| Formula | Theory | Remark | Ru-I distance (new bond in the first product) [Å] | Ru-I Mayer bond order (new bond in the first product) | Hirshfeld charge on the Ru in the first product [e] |
|---|---|---|---|---|---|
| gas-phase proton-transfer reaction RuCl3I + HI → RuCl2I2 + HCl | ωB97X-D3(BJ) | a ground state's spin is unsure | 2.46 | 1.24 | 0.36 |